DFT results

Task: estimate the HSE06 hybrid DFT result for Ba$_{2}$PbUO$_{6}$ (space group P2$_{1}$/c, No. 14).
Answer: calculated min. direct gap 3.00 eV

Task: estimate the r2SCAN+rVV10 result for Li$_{3}$LaI$_{6}$ (space group C2/m, No. 12).
Answer: calculated min. direct gap 3.47 eV

Q: What does r2SCAN+rVV10 give for MgH$_{2}$F$_{4}$ (space group Pmn2$_{1}$, No. 31)?
A: The calculated min. direct gap is 8.53 eV.

Q: What does HSE06 hybrid DFT give for RbTlF$_{2}$ (space group P4/nmm, No. 129)?
A: The calculated min. direct gap is 4.74 eV.

Q: What does r2SCAN+rVV10 give for Li3YBr6 (space group C2/m)?
A: The calculated min. direct gap is 4.56 eV.

Task: estimate the HSE06 hybrid DFT result for BaBiO$_{2}$Br (space group P4/nmm, No. 129).
Answer: calculated min. direct gap 2.92 eV

Q: What does HSE06 hybrid DFT give for Mg$_{8}$Os$_{3}$SiH$_{18}$ (space group Cmmm, No. 65)?
A: The calculated min. direct gap is 2.26 eV.

Q: What does HSE06 hybrid DFT give for BaAgP$_{7}$ (space group P2$_{1}$/m, No. 11)?
A: The calculated min. direct gap is 1.91 eV.

Q: What does HSE06 hybrid DFT give for Cs$_{2}$TeF$_{6}$ (space group P6$_{3}$mc, No. 186)?
A: The calculated min. direct gap is 5.67 eV.

Task: estimate the HSE06 hybrid DFT result for InOCl (space group Pmmn).
Answer: calculated min. direct gap 4.29 eV

Task: estimate the r2SCAN meta-GGA result for BaAlBO4 (space group P63).
Answer: calculated min. direct gap 5.29 eV

Q: What does HSE06+D3 give for Zn$_{2}$ScO$_{2}$N (space group R$\bar{3}$m, No. 166)?
A: The calculated min. direct gap is 1.97 eV and the ρ is 5.34 g cm⁻³.